Simulation summary

cubic antiperovskite Ca3PN; r2SCAN+rVV10; net magnetic moment μ 0.00 μB/atom
NdAgTe2 in No. 18; r2SCAN meta-GGA (remark: 4f moments left out); net magnetic moment μ 0.00 μB/atom
Tl2Hg(SeO3)2 in R-3m; r2SCAN meta-GGA; net magnetic moment μ 0.00 μB/atom
Th2PtGe2 in No. 115; r2SCAN meta-GGA; net magnetic moment μ 0.00 μB/atom
SbF3 in No. 41; PBE0; net magnetic moment μ 0.00 μB/atom
Li2(NH2)Br in No. 35; HSE06+D3; net magnetic moment μ 0.00 μB/atom
ThBiAs in P4/nmm; r2SCAN meta-GGA; net magnetic moment μ 0.00 μB/atom
Na2Sb4O7 in No. 15; r2SCAN meta-GGA; net magnetic moment μ 0.00 μB/atom
YSeS in No. 129; r2SCAN+rVV10; net magnetic moment μ 0.00 μB/atom
ZrICl4 in No. 15; optB86b-vdW; net magnetic moment μ 0.00 μB/atom
Li2HgGa in No. 216; r2SCAN meta-GGA; net magnetic moment μ 0.00 μB/atom
RhPoBr in No. 12; r2SCAN+rVV10; net magnetic moment μ 0.00 μB/atom
Na2CaTiO4 in I-42m; r2SCAN meta-GGA; net magnetic moment μ 0.00 μB/atom
LuYO2Te in No. 164; r2SCAN meta-GGA; net magnetic moment μ 0.00 μB/atom
Nd2PbC in No. 194; r2SCAN meta-GGA (remark: 4f moments left out); net magnetic moment μ 0.00 μB/atom
Ta7Ga in No. 200; DFT (PBEsol); net magnetic moment μ 0.00 μB/atom
BaRhIn2 in No. 63; r2SCAN meta-GGA; net magnetic moment μ 0.00 μB/atom
Cu2PtBr6 in No. 148; r2SCAN+D4; net magnetic moment μ 0.00 μB/atom
MgPdAg2 in P4/mmm; r2SCAN meta-GGA; net magnetic moment μ 0.00 μB/atom
KCd6As4 in No. 166; r2SCAN meta-GGA; net magnetic moment μ 0.00 μB/atom
GeF2 in P212121; r2SCAN meta-GGA; net magnetic moment μ 0.00 μB/atom
WOI4 in I4/m; r2SCAN+D4; net magnetic moment μ 0.00 μB/atom
Mo2Sb3O9(BO3) in No. 1; r2SCAN meta-GGA; net magnetic moment μ 0.00 μB/atom
La2RuCuH2 in R3m; r2SCAN meta-GGA; net magnetic moment μ 0.00 μB/atom
Ca2PbCl6 in P-31m; DFT (PBEsol); net magnetic moment μ 0.00 μB/atom
CsLa2Te3 in No. 160; r2SCAN meta-GGA; net magnetic moment μ 0.00 μB/atom
UBe16C9 in No. 194; r2SCAN meta-GGA (remark: the magnetic order is undecided); net magnetic moment μ 0.06 μB/atom
Cs2NaInF6 in Fm-3m; HSE06 hybrid DFT; net magnetic moment μ 0.00 μB/atom
CaTl5PbH in P4/nmm; r2SCAN+rVV10; net magnetic moment μ 0.00 μB/atom
KNaH2 in No. 166; r2SCAN meta-GGA; net magnetic moment μ 0.00 μB/atom
CsBaSb in P63/mmc; r2SCAN+rVV10; net magnetic moment μ 0.00 μB/atom
Ba2Mg(BO3)2 in R-3m; HSE06 hybrid DFT; net magnetic moment μ 0.00 μB/atom